DFT results

HfZr₃O₈ (space group Amm2), ε_biax = +1% in the (010) plane, all other strains zero
functional: r²SCAN
remark: doubtful
directional harmonic mean hole mass ⟨1/mh*⟩⁻¹: 1.539 m_e